Q: What does DFT (r2SCAN) give for the (1 1 0) surface plane of YCu₂O₄ in I4₁/a, no. 88 (terminated by O over Y, from the bulk band edges)?
A: The electron affinity is 4.81 eV.